We ran DFT (r2SCAN) on the Ti-O pair (Ti_{Ga}–O_{i}) in β-gallium oxide (C2/m) (charge +1, on the Ga site with 6 O at 1.94 to 2.07 Å and the O site with 3 Ga at 1.84 to 1.94 Å) (remark: such values missed their lab check, which had only other elements) and found that its initial-state Ga 2p BE shift vs. pristine bulk (one atom, 2.7 Å from defect center) is 0.81 eV, its initial-state Ga 2p BE shift vs. pristine bulk (one atom, 2.8 Å from defect center) is 0.36 eV, its initial-state Ga 2p BE shift vs. the perfect crystal (avg. of 2 atoms, 3.0 Å from defect center) is 0.52 eV and its initial-state Ga 2p BE shift vs. pristine bulk (one atom, 3.9 Å from defect center) is 0.30 eV.

We ran r2SCAN with half a core hole on an O atom (neighbours In at 2.06 Å (which has 4 O), In at 2.21 Å (5 O), In at 2.21 Å (6 O), In at 2.37 Å (6 O); 2.76 Å from the defect) at an O vacancy (charge +2; the missing O was bonded to 4 In; nearest metals In at 2.2 Å, In at 2.4 Å, In at 2.5 Å, In at 2.5 Å and In at 3.0 Å) in amorphous In-Ga-Zn oxide (In:Ga:Zn = 3:2:1) (remark: such values missed their lab check; a learned potential made the glass) and found that its change in oxygen K-edge X-ray absorption onset energy from that of the same atom without the defect is -1.06 eV and its O K-edge XAS centroid shift vs. the same atom in the defect-free structure is 0.02 eV.

We ran hybrid DFT (HSE06) on the N-Si pair (N_{O}–Si_{Zn}) in wurtzite zinc oxide (in its lowest form at each charge) (remark: not checked against measurements) and found that its formation energy change ΔE_form at the VBM for defect charge +1 and a -1.5% hydrostatic change in cell volume is -48 meV, its formation energy change ΔE_form at the VBM for defect charge +1 and a +1.5% hydrostatic change in cell volume is 43 meV, its strain-induced shift in formation energy under -2% in-plane biaxial strain on (001), q = +1, EF = E_VBM is -48 meV, its strain-induced shift in formation energy under +2% in-plane biaxial strain on (001), q = +1, EF = E_VBM is 50 meV, its change in defect formation energy at -1% strain under uniaxial stress along [100] for charge state +1, most favorable orientation, Fermi level at the VBM is 10 meV and its change in defect formation energy at +1% strain under uniaxial stress along [100] for charge state +1, most favorable orientation, Fermi level at the VBM is 23 meV.

When the reaction Ti(HCl)(NH2)CpCl* → Ti(NH2)CpCl* + HCl* on N/Ti-terminated TiN(100) is calculated with rev-vdW-DF2 (remark: this method missed its lab check; close to its periodic image, so may depend on the cell's size; a reactant or product has no intact minimum), the Ea from the adsorbed reactant is 0.12 eV.